Computed values

r²SCAN+rVV10 run on BaAg2SiTe2Se2 (C2) finished: average volume per atom = 28.4 Å³/atom
r²SCAN shifted to the HSE06 gap + spin-orbit coupling run on MgUB2O7 (Pbcm) finished: direct absorption onset at α = 1 μm⁻¹ = 4.15 eV, theoretical absorption onset relative to the band gap = 0.10 eV, direct absorption onset at α = 10 μm⁻¹ = 4.63 eV, α_direct at λ = 589 nm = 0.00 per μm, ideal solar cell efficiency η (thickness L = 0.5 μm, direct absorption) = 0.0 %